Calculated properties

optB88-vdW predicts that GaCoCr2 (space group Fm-3m, No. 225) (at 6 GPa) has a density of states within about 0.2 eV of the Fermi level of 1.133 states/eV per atom, a mean Fermi velocity of 1.879 10⁵ m/s, a spin polarisation near the Fermi level of 48.04 % and a largest spin moment on one atom of 2.135 μB.

PW91 gives Si7C (space group P-43m, No. 215) (+1.6% biaxial strain in the (111) plane, other dimensions held) a density of states within about 0.2 eV of the Fermi level of 0.048 states/eV per atom.

Experiment gives unstrained TiN (Fm-3m) a shear modulus of 173 GPa (Brillouin scattering) and a Young's modulus of 450 GPa (298 K). Experiment gives unstrained TiN (cubic, Fm-3m) a C11 of 625 GPa and a C12 of 165 GPa. PBE gives TiN (space group Fm-3m) (on the lattice of HfN) a density of states within about 0.2 eV of the Fermi level of 0.559 states/eV per atom, a mean Fermi velocity of 5.648 10⁵ m/s, a shear modulus (Hill average) of 101.3 GPa, a Young's modulus (Hill average) of 234.6 GPa, an elastic constant C11 of 202.9 GPa and an elastic constant C12 of 70.16 GPa.

RPBE predicts that B2NAs (space group R3m, No. 160) (on the lattice of B2NP) has a density of states within about 0.2 eV of the Fermi level of 0.076 states/eV per atom.